First-principles data

Formula & Symmetry & System & Theory & Remark & Result \\
\hline
MoN (molybdenum mononitride) & Pnma, orthorhombic & added Ga atom, on a N site, having kicked out the N atom & r2SCAN & - & net Bader charge of gallium -0.33 e; Ga site moment, m(Ga) 0 μB; Ω_rel 21.0 Å3; shortest gallium-molybdenum distance 2.36 Å; shortest gallium-nitrogen distance 2.60 Å \\
amorphous mixed oxide of indium, gallium and zinc in the atomic proportions 1:4:1 & - & O atom (bonded to 2 Ga and 1 Zn; to 1 In and 2 Ga without the defect; 1.70 Å from the defect) at interstitial H (charge -1; as a hydroxyl; nearest metals Ga at 2.4 Å, In at 2.4 Å, Ga at 2.5 Å, Zn at 2.6 Å and Ga at 2.7 Å) & r2SCAN & not checked against measurements; a learned potential made the glass; metals trap two of the electrons, and in HSE06 such forms are almost never as stable as charge +1; without the cell's charged background, about 0.2 eV higher per unit of positive charge; with the core hole its sign may differ & O 1s binding energy shift in the initial-state approximation, relative to the O mean in the pristine film -0.57 eV; O 1s binding energy shift in the initial-state approximation, relative to the same atom without the defect -0.81 eV \\
gaseous AlCl2(NHtBu) & - & name: (tert-butylamido)dichloroaluminium & G0W0@ωB97X-D3(BJ)//ωB97X-D3(BJ) & not checked against measurements & E_B of occupied level 20 (numbered from the HOMO, degenerate levels grouped) 27.6 eV \\
2-atom iron cluster on the bare (0001) face of β-Si3N4 & - & most stable cluster geometry obtained, surface reaction not included & PBEsol & the same calculation in r2SCAN+rVV10 missed its lab check; the surface is metastable, as it has a lower form & E_b/n relative to isolated adatoms (positive = attractive) -0.12 eV; adatom detachment energy (one atom, final state an isolated adatom) -0.25 eV; formation energy per metal atom (reference: bulk metal) 0.63 eV; E_b/n relative to isolated gas-phase atoms (positive = bound) 5.02 eV \\
O vacancy with added NH near the interface of Al2SiO5 on GaN(0001) & - & interface 1 between GaN (Ga face, (0001)) and amorphous Al2SiO5, 0.8 Å into the Al2SiO5 & HSE06 & one site in one model; a lower structure may be missing; not checked against measurements & passivation reaction energy (negative if exothermic) exchanging atoms with N2 molecules and H2 molecules at a Fermi level at mid-gap of GaN -0.32 eV; passivation reaction energy (negative if exothermic) from NH3, releasing H2 (Fermi level at mid-gap of GaN) 0.79 eV \\
CH2OH on Cl/Mo(110) at an Cl precoverage of 8.9 atoms/nm² & - & surface cell area 1.12 nm² & r2SCAN+rVV10//rev-vdW-DF2 & the same calculation in rev-vdW-DF2 missed its lab check on clean surfaces; the layer rearranges into a higher form than its reference, and a lower one may exist & formation energy (gas-phase references: CH4, H2O, H2) 2.24 eV; change in E_ads with respect to the pristine surface (positive = less strongly bound) 1.78 eV \\
Si2N2O & Cmc21 & Ni on Si's site, charge 0, spin 2, about C1 symmetry, nucleus: N with 2 Si at 1.70 Å and 1 Ni at 1.84 Å, 1.84 Å from the atom with the most spin & r2SCAN on HSE06 geometries & in a test radical the isotropic part was over 25% off the all-electron value & isotropic hyperfine parameter A_iso of ¹⁴N 12.3 MHz; axial part b of the ¹⁴N hyperfine interaction (A∥ = a_iso + 2b) -2.22 MHz \\
WO(C2H5)F3 + Zn(C2H5)2 → WO(C2H5)2F2 + Zn(C2H5)F (gas-phase ligand exchange) & - & - & ωB97X-D3(BJ) & - & length of the newly formed W–C bond in the first product 2.13 Å; Mayer bond index for the W-C bond formed in the first product 0.94; Hirshfeld atomic charge of tungsten in product 1 0.82 e; Zn-F distance (new bond, second product) 1.76 Å; BO_Mayer(Zn–F) of the new bond in product 2 0.79; Hirshfeld charge of the zinc atom in the second product 0.56 e \\
wurtzite gallium mononitride & P63mc, hexagonal & P–Al defect pair (P_N–Al_Ga), net magnetization 1 μB (q = +1), 0 μB (q = 0) & HSE06 & the pair isn't bound at some charges; from an extrapolated curve; such values missed their lab check & E(q = +1, R_eq of q = 0) − E(q = +1, R_eq of q = +1) 0.35 eV; mean number of phonons emitted (Huang–Rhys factor) on relaxing in charge state +1 from the charge 0 geometry 7.7 \\
a-In-Zn-O (cation ratio In:Zn = 1:2) & - & O atom (bonded to 2 In and 1 Zn; to 2 In and 2 Zn without the defect; 3.09 Å from the defect) at an O vacancy holding one H (charge -1; as H on metal; the missing O was bonded to 2 In and 2 Zn; nearest metals Zn at 1.9 Å, In at 2.1 Å, Zn at 2.4 Å, In at 2.5 Å and Zn at 2.9 Å) & LAK on r2SCAN geometries & such values missed their lab check; a learned potential made the glass; it may ionize in a larger cell; metals trap two of the electrons, and in HSE06 such forms are almost never as stable as charge +1; includes a lasting rearrangement of the glass; the sign means little, as η is near 1 & nuclear quadrupole coupling constant C_Q of ¹⁷O -2.70 MHz \\
uncovered (111) face of copper & - & O atom (bonded to C and Ti) of intact adsorbed Ti(OiPr)4, surface coverage 0.67 nm⁻² & PBEsol ΔSCF on r2SCAN+rVV10 geometries & its lab check passed, but had no case like this; the hole is probably overscreened in this small cell; a charge-transfer final state, so the main line may lie higher & BE(O 1s) relative to the Fermi edge with single-line experimental calibration 532.37 eV \\
4H-SiC (P63mc) with Be on 1.56% of the C sites (7.6×10²⁰ cm⁻³) & - & periodic array of neutral dopants, site beside 4 Si (quasi-cubic), at the undoped r2SCAN lattice, site symmetry 3m & r2SCAN & not checked against measurements; another form is close in energy, and other methods may prefer it & avg. NN bond length at the Be atom 2.039 Å; d_min(Be–NN) 1.978 Å; longest bond distance from Be to its first coordination shell 2.060 Å; distance of Be from the ideal lattice position 0.07 Å; spin magnetic moment per dopant atom 2 μB; average nearest-neighbor distance of the replaced atom in the undoped crystal 1.887 Å \\